Within MVS, MgMoNi2C (space group P4/mmm) is found to have a total magnetic moment per atom of 0.33 μB/atom. Within PET-OMat-S (machine-learned potential), Na2ThP2 (space group P-3m1) is found to have an E_f of -0.87 eV per atom.